optB88-vdW//rev-vdW-DF2 predicts that the gas–solid reaction 5 Ti[CH3CH(CH3)O]4(g) + 3 SiH3N(CH3)2(g) ⟶ Ti5Si3(s) + 20 CH3C(CH3)O(g) + 3 CH3NCH2(g) + 16 H2(g) (remark: this method missed its lab check, putting depositions too far uphill) has a reaction energy from total electronic energies of 35.36 eV, a reaction Gibbs energy at 200 °C with all gaseous species at partial pressures of 1 bar of 8.97 eV, a reaction Gibbs energy at 300 °C with all gaseous species at partial pressures of 1 bar of 4.35 eV and a reaction Gibbs energy at 400 °C with all gaseous species at partial pressures of 1 bar of -0.28 eV.

optB88-vdW//rev-vdW-DF2 predicts that the reaction Ni(iPr-dad)2(g) + Al(CH3)3(g) → NiAl(s) + 4 CH3CH(CH3)NCH2(g) + 2/3 CH3CCH(g) + 1/2 C2H4(g) + 1/6 H2(g) (iPr-dad: 1,4-diisopropyl-1,4-diazabutadiene) (remark: this method missed its lab check, putting depositions too far uphill) has a reaction energy from total electronic energies of 2.26 eV, a reaction Gibbs energy at 200 °C with all gaseous species at partial pressures of 1 bar of -0.59 eV, a reaction Gibbs energy at 300 °C with all gaseous species at partial pressures of 1 bar of -1.14 eV and a reaction Gibbs energy at 400 °C with all gaseous species at partial pressures of 1 bar of -1.68 eV.

r²SCAN+rVV10//rev-vdW-DF2 gives the reaction CoCp(CO)2(g) + 6 H2O2(g) → Co(s) + 7 CO2(g) + 17/2 H2(g) (remark: this method missed its lab check, putting depositions too far uphill) a reaction energy from total electronic energies of -16.73 eV, a reaction Gibbs energy at 200 °C with all gaseous species at partial pressures of 1 bar of -22.87 eV, a reaction Gibbs energy at 300 °C with all gaseous species at partial pressures of 1 bar of -23.82 eV and a reaction Gibbs energy at 400 °C with all gaseous species at partial pressures of 1 bar of -24.79 eV.

optB88-vdW//rev-vdW-DF2 predicts that the reaction Ni(tmeda)Cl2(g) + SiH4(g) → Ni(s) + tmeda(g) + SiCl2(g) + 2 H2(g) (tmeda: tetramethylethylenediamine) (remark: this method missed its lab check, putting depositions too far uphill) has a reaction energy from total electronic energies of 0.58 eV, a reaction Gibbs energy at 200 °C with all gaseous species at partial pressures of 1 bar of -1.09 eV, a reaction Gibbs energy at 300 °C with all gaseous species at partial pressures of 1 bar of -1.39 eV and a reaction Gibbs energy at 400 °C with all gaseous species at partial pressures of 1 bar of -1.70 eV.